amorphous InGaZnO4 of low density (5.24 g/cm³), O atom (neighbours Ga at 1.81 Å (which has 4 O), Ga at 1.87 Å (4 O), In at 2.23 Å (6 O)), defect-free, quenched sample 3, 1 eV broadening, energy scale calibrated to ZnO's measured peak; LAK with a full core hole on r2SCAN geometries (remark: not checked against measurements; a learned potential made the glass); peak cross-section of the O K-edge absorption (1st of 2 peaks) 1.14 Mb; peak cross-section of the O K-edge absorption (2nd of 2 peaks) 0.38 Mb